Computed values

| crystal | method | Gd spin moment [μ_B] |
|---|---|---|
| zircon-type gadolinium vanadate | PBE+U | 6.83 |